Computed values

Q: What does r²SCAN give for a (110) surface slab of intermetallic Mg₄In₃Ga₂ (approximately 8 Å thick, indexed in the unit cell of the ordered structure)?
A: The average DOS within approximately ±0.2 eV of the Fermi level is 0.372 states/eV per atom.